First-principles data

Task: estimate the PBEsol result for Si: the Si(001) surface with 2 N and 2 H added, structure a3badc.
Answer: energy from the start -0.12 eV